{"formula": "low-cristobalite SiO2(101) (single-silanol coverage: 4.9 nm⁻²)", "case": "band of the O-H stretch of hydrogen-bonded OH bonded to Hf and Si (one mode per cell) at the reacting site before the step O-HfCl3* + H2O → O-HfCl2(OH)* + HCl (earlier: HfCl4 binds at O-H and loses Cl as HCl), cell area 1.6 nm²", "xc": "r2SCAN+rVV10", "remark": "not checked against measurements", "infrared intensity (per cell, field normal to the surface) [km/mol]": 0.2}
{"formula": "otherwise hydrogen-covered silicon (110) face", "case": "band of the wag of BH2 bonded to Si (one mode per cell) at the reacting site after the step BH3(g) → BH2* + H* (at two bonded surface atoms (bare Si and bare Si)), cell area 1.3 nm²", "xc": "GGA-PBEsol", "remark": "not checked against measurements; the product may have lower forms; rough, from few k-points", "infrared intensity (per cell, summed over both in-plane directions) [km/mol]": 17}